DFT results

1. a free-standing (101) film of 6 cation layers cut from anatase (I41/amd) TiO2, 2×1 cell, bare, doped with 1 Sr for Ti and 1 O vacancy per 39 Å² cell, dopants in the second cation layer: PBEsol on r2SCAN+rVV10 geometries (remark: not checked against measurements) solution energy (taking up rock-salt SrO and giving off rutile TiO2) 0.720 eV per Sr, doping-induced change in the vacuum level difference (dopant-side surface minus opposite surface) 0.26 eV